rev-vdW-DF2//r2SCAN+rVV10 gives the reaction C2H5S* → C2H4 + SH* at a full inhibitor layer of diethyl disulfide (bound by Et2S2 → 2 C2H5S*; 2.8 per nm²) on clean TiN(100) surface (1.78 nm² supercell) (remark: r2SCAN+rVV10 missed its lab check on layers' densities and losses; a lower path may exist) an activation energy E$_{a}$ of 2.05 eV.
HSE06-D3(BJ)//r2SCAN+rVV10 predicts that the reaction SnCl4 → SnCl3* + Cl* (opening one of the surface's Si-Si bonds) on Si(100)-2×1:Cl, with a single Cl on every dimer atom (1.18 nm² supercell) (remark: r2SCAN+rVV10 missed its lab check on barriers; an approximate top, which may be no true saddle; its electronic state is in doubt) has a transition-state energy relative to the adsorbed state of 2.14 eV and an apparent activation energy relative to the separated reactants of 1.73 eV.
optB88-vdW//r2SCAN+rVV10 gives the reaction AlHMe2 → AlC2H6* + H* (AlHMe2 = hydridodimethylaluminium) on a-SiO$_{2}$ with an OH site density of 4.1 sites/nm² (1.45 nm² supercell) (remark: r2SCAN+rVV10 missed its lab check on barriers; one patch of a glass that a learned potential made; the slab has a lower form) a transition-state energy relative to the adsorbed state of 1.11 eV and an apparent activation energy relative to the separated reactants of -0.18 eV.
rev-vdW-DF2//r2SCAN+rVV10 gives the reaction MoOCl4 → MoOCl4* (in which the surface's O-H bond parts) on a-HfO$_{2}$ with an OH site density of 6.7 sites/nm² (1.19 nm² supercell) (remark: r2SCAN+rVV10 missed its lab check on barriers; a structure isn't fully relaxed; includes a rearrangement of the surface; its electronic state is in doubt; one patch of a glass that a learned potential made; other bonds change too) a transition-state energy relative to the adsorbed state of 1.61 eV.
optB88-vdW//r2SCAN+rVV10 gives the reaction [C6H5N]H* + MoO2(acac)2 → [C6H5N]MoO2(acac)* + Hacac (MoO2(acac)2 = bis(acetylacetonato)dioxomolybdenum) at a full inhibitor layer of aniline (bound by aniline + OH* → C6H6N* + H2O; 4.5 per nm²), less one molecule per cell, on amorphous Al2O3 with 7.2 OH per nm² (1.11 nm² cell) (remark: not checked against measurements; crowded by its periodic images; one patch of a glass that a learned potential made; the slab has a lower form) a transition-state energy relative to the adsorbed state of 1.60 eV.
r2SCAN+rVV10 predicts that the reaction Ru(PhEt)(Et-chd·H)* + H2 → RuH(PhEt)* + Et-chd·H2 on β-Si3N4(0001) with 6.0 OH and 6.0 NH per nm², carrying the product of O-H* + Ru(PhEt)(Et-chd) → O-Ru(PhEt)(Et-chd·H)* (1.50 nm² supercell) (remark: not checked against measurements; a lower path may exist; the slab has a lower form) has a transition-state energy relative to the adsorbed state of 0.74 eV and an apparent activation energy relative to the separated reactants of 0.66 eV.
rev-vdW-DF2//r2SCAN+rVV10 predicts that the reaction C4H9S* → C4H9* + S* at a full inhibitor layer of butanethiol (bound by BuSH → C4H9S* + ½ H2; 5.9 per nm²) on bare Cu(100) slab (1.01 nm² supercell) (remark: r2SCAN+rVV10 missed its lab check on layers' densities and losses) has an activation energy E$_{a}$ of 0.89 eV.
optB88-vdW//r2SCAN+rVV10 gives the reaction N-H* + Ru(EtCp)2 → N-Ru(EtCp)* + EtCpH (Ru(EtCp)2 = bis(ethylcyclopentadienyl)ruthenium) on theta-TaN(0001), NH-terminated, with NH filling all sites of the next N layer (0.89 nm² supercell) (remark: r2SCAN+rVV10 missed its lab check on barriers; a structure isn't fully relaxed; crowded by its periodic images; its electronic state is in doubt) a transition-state energy relative to the adsorbed state of 3.29 eV and an apparent activation energy relative to the separated reactants of 2.10 eV.